## gallium(III) nitride (GaN), Be on the Ga site next to Mn on the Ga site, charge +1, spin 1, about Cs symmetry, nucleus: Ga with 4 N at 1.92 to 2.02 Å, 3.16 Å from the atom with the most spin, mean of 2 alike
DFT-HSE06 results
remark: the isotropic part lacks core polarization
A_iso(⁶⁹Ga): 36.1 MHz
axial hyperfine coupling constant b of ⁶⁹Ga (with A∥ = a + 2b): 1.94 MHz